According to HSE06+D3, a freestanding sheet of monoclinic HfTiS4 in C2/m (4-layer) has a cleaving energy of 0.3 J/m^2.

According to rVV10, a freestanding sheet of monoclinic LuSbI6 in C2 (2-layer) has a cleaving energy of 0.3 J/m^2.